DFT results

| compound | symmetry | case | method | surface energy σ [J/m2] |
|---|---|---|---|---|
| O4PPr (100) surface | I4_1/amd, tetragonal | - | DFT (r2SCAN) | 0.69 |
| NaGeTe2 | P-1 | (011) surface | r2SCAN+rVV10 | 0.29 |